First-principles data

* GeSi2 (R-3): HSE06+D3 ΔE_f 0.21 eV/atom
* Tl4PbTeBr8 (I-4): r2SCAN+rVV10 calculated density 6.68 g/cm³, E_hull (compound itself excluded from the hull) 34 meV per atom, cohesive energy per atom 2.75 eV/atom